DFT results

We ran HSE on the (100) surface of Sn2GeSiO8 [Imm2] (9.7 Å film) and found that its average nearest-neighbor distance is 1.820 Å, its slab thickness d between the centres of the outermost atoms is 9.135 Å and its shortest nearest-neighbor distance is 1.623 Å.
When the (100) surface of Zn2AlNO2 [Cmc21] (9.5 Å film) is calculated with HSE, the average nearest-neighbor distance is 1.855 Å, the slab thickness d between the centres of the outermost atoms is 7.630 Å and the shortest nearest-neighbor distance is 1.783 Å.
When the (010) surface of La5YAs6 [C2/m] (12.8 Å film) is calculated with r²SCAN, the average nearest-neighbor distance is 2.956 Å, the slab thickness d between the centres of the outermost atoms is 10.64 Å and the shortest nearest-neighbor distance is 2.892 Å.
When the (110) surface plane of tetragonal TaMo [I4/mmm, No. 139] (11.2 Å thick) is calculated with r²SCAN, the average nearest-neighbor distance is 2.697 Å, the slab thickness d between the centres of the outermost atoms is 9.441 Å and the shortest nearest-neighbor distance is 2.556 Å.
When the (100) surface plane of orthorhombic Hf2Ga2Al [Fdd2, No. 43] (4.7 Å thick) is calculated with r²SCAN, the average nearest-neighbor distance is 2.639 Å, the slab thickness d between the centres of the outermost atoms is 3.767 Å and the shortest nearest-neighbor distance is 2.528 Å.
When the (001) surface plane of orthorhombic V3SiC [Pnma, No. 62] (16.7 Å thick) is calculated with r²SCAN, the average nearest-neighbor distance is 2.082 Å, the slab thickness d between the centres of the outermost atoms is 15.47 Å and the shortest nearest-neighbor distance is 1.915 Å.
We ran r²SCAN on the (100) surface plane of monoclinic Nb4Pt [C2/m, No. 12] (13.2 Å thick) and found that its average nearest-neighbor distance is 2.719 Å, its slab thickness d between the centres of the outermost atoms is 11.82 Å and its shortest nearest-neighbor distance is 2.643 Å.
When the (100) surface plane of perovskite YVO3 [Pnma, No. 62] (11.2 Å thick) is calculated with HSE, the average nearest-neighbor distance is 2.007 Å, the slab thickness d between the centres of the outermost atoms is 10.18 Å and the shortest nearest-neighbor distance is 1.862 Å.
When the (100) surface plane of orthorhombic PtSnS [Pca21, No. 29] (12.2 Å thick) is calculated with HSE, the average nearest-neighbor distance is 2.426 Å, the slab thickness d between the centres of the outermost atoms is 10.65 Å and the shortest nearest-neighbor distance is 2.338 Å.
When the (010) surface of KCNSe [Pbcm] (16.7 Å film) is calculated with r²SCAN, the average nearest-neighbor distance is 1.766 Å, the slab thickness d between the centres of the outermost atoms is 15.97 Å and the shortest nearest-neighbor distance is 1.177 Å.
When the (101) surface plane of tetragonal Rb2PoCl6 [I4/m, No. 87] (17.9 Å thick) is calculated with HSE, the average nearest-neighbor distance is 2.773 Å, the slab thickness d between the centres of the outermost atoms is 15.22 Å and the shortest nearest-neighbor distance is 2.579 Å.
When the (001) surface of ZrPtSi2 [Cmcm] (5.9 Å film) is calculated with r²SCAN, the average nearest-neighbor distance is 2.460 Å, the slab thickness d between the centres of the outermost atoms is 4.101 Å and the shortest nearest-neighbor distance is 2.338 Å.
When the (001) surface plane of orthorhombic IrPTe [Pbca, No. 61] (18.3 Å thick) is calculated with HSE, the average nearest-neighbor distance is 2.399 Å, the slab thickness d between the centres of the outermost atoms is 16.73 Å and the shortest nearest-neighbor distance is 2.277 Å.
We ran r²SCAN on the (001) surface plane of orthorhombic Nb6Mo5Ge [Immm, No. 71] (20.3 Å thick) and found that its average nearest-neighbor distance is 2.735 Å, its slab thickness d between the centres of the outermost atoms is 18.14 Å and its shortest nearest-neighbor distance is 2.634 Å.
We ran GGA-PBEsol on the (10-10) surface plane of hexagonal CrIr5 [P-62m, No. 189] (4.1 Å thick) and found that its average nearest-neighbor distance is 2.463 Å, its slab thickness d between the centres of the outermost atoms is 2.526 Å and its shortest nearest-neighbor distance is 2.456 Å.
We ran GGA-PBEsol on the (010) surface plane of monoclinic Ge5S2SeTe2 [Cm, No. 8] (7.9 Å thick) and found that its average nearest-neighbor distance is 2.523 Å, its slab thickness d between the centres of the outermost atoms is 7.558 Å and its shortest nearest-neighbor distance is 2.361 Å.